Within HSE, HfSi2C3 (100) (Imm2, orthorhombic) (d_slab = 8.0 Å) is found to have a conduction band minimum below the vacuum level of 3.17 eV.
A (001) slab of potassium tetrachloroaurate(III) (KAuCl4) (P21/c, monoclinic) (d_slab = 6.0 Å) was studied in HSE03, where its conduction band minimum below the vacuum level equals 4.86 eV.
SnCaS2 (100) (P4/nmm, tetragonal) (d_slab = 8.1 Å) was studied in r²SCAN, where its conduction band minimum below the vacuum level equals 3.16 eV.
Within r²SCAN-L, MoAl2O6 (001) (P42/mnm, tetragonal) (d_slab = 12.9 Å) is found to have a conduction band minimum below the vacuum level of 3.75 eV.
Within SOGGA, Ba3GeO (100) (Pnma, orthorhombic) (d_slab = 11.3 Å) is found to have a conduction band minimum below the vacuum level of 1.70 eV.
Within HSE03, CuCs5Sb2 (11-20) (R-3m, rhombohedral) (d_slab = 9.5 Å) is found to have a conduction band minimum below the vacuum level of 1.78 eV.
thortveitite-type scandium pyrogermanate (110) (d_slab = 10.3 Å) was studied in r²SCAN, where its conduction band minimum below the vacuum level equals 2.86 eV.
A sheet of RhPCl2 was studied in MS1 (remark: doubtful), where its conduction band minimum below the vacuum level equals 4.68 eV.
Within r²SCAN+D3(BJ)-ATM, a (110) slab of calcium pyrovanadate (Ca2V2O7) (C2/m, monoclinic) (d_slab = 16.7 Å) is found to have a conduction band minimum below the vacuum level of 3.51 eV.
Within r²SCAN-L, a freestanding sheet of TiZr2S4Se2 (Cm, monoclinic) (2-layer stack) is found to have a conduction band minimum below the vacuum level of 5.38 eV.
The (100) surface of Pd2TeSe2S (P21) (6.1 Å film) was studied in HSE (remark: doubtful: this k-mesh is coarse for a metal), where its conduction band minimum below the vacuum level equals 4.03 eV.
ullmannite-type IrSbS (001) (d_slab = 15.1 Å) was studied in GGA-PBEsol, where its conduction band minimum below the vacuum level equals 4.57 eV.
Within HSE12s, Na2FrP (100) (Pmmn, orthorhombic) (d_slab = 9.9 Å) is found to have a conduction band minimum below the vacuum level of 2.34 eV.
Ge3SeTe2 (11-20) (P3m1, trigonal) (d_slab = 10.2 Å) was studied in GGA-PBEsol, where its conduction band minimum below the vacuum level equals 4.25 eV.
Within HSE03, a freestanding sheet of thiodithiazyl dichloride (N2S3Cl2) (P21, monoclinic) (2-layer stack) (remark: doubtful) is found to have a conduction band minimum below the vacuum level of 4.20 eV.
Within r²SCAN+D4, a sheet of InGaS2 (P63mc) (1 layer) (remark: doubtful) is found to have a conduction band minimum below the vacuum level of 4.36 eV.